Compound & System & Theory & Remark & Cl 2p3/2 core-level binding energy (CLBE, Fermi-level reference, aligned to one measured peak) [eV] \\
\hline
clean Al(111) surface & Cl atom (bonded to B, and to Al of the surface; one of 2 alike) of intact adsorbed BCl3, at a coverage of 0.91/nm² & PBEsol ΔSCF on r2SCAN+rVV10 geometries & its lab check passed, but had no case like this & 199.48 \\
clean Rh(111) surface & Cl atom (in Cl5W; bonded to W, and to Rh of the surface; one of 3 alike) of reacted WCl6 (split into Cl5W (on Rh) and Cl (on Rh)), at a coverage of 1.01/nm² & PBEsol ΔSCF on r2SCAN+rVV10 geometries & its lab check passed, but had no case like this; other products may be lower & 198.65 \\
clean Ru(0001) surface & Cl atom (bonded to Mo, and to 2 Ru of the surface; one of 2 alike) of intact adsorbed MoO2Cl2, at a coverage of 0.99/nm² & PBEsol ΔSCF on r2SCAN+rVV10 geometries & its lab check passed, but had no case like this; partly dissociated, with a bond stretched by over 18%; at best metastable, as a reacted form is lower & 198.84 \\
bare Mo(110) & Cl atom (bonded to Mo, and to Mo of the surface; one of 2 alike) of intact adsorbed MoCl5, coverage 0.89 per nm² & r2SCAN ΔSCF on r2SCAN+rVV10 geometries & its lab check passed, but had no case like this; may be in another magnetic state; at best metastable, as a reacted form is lower & 198.59 \\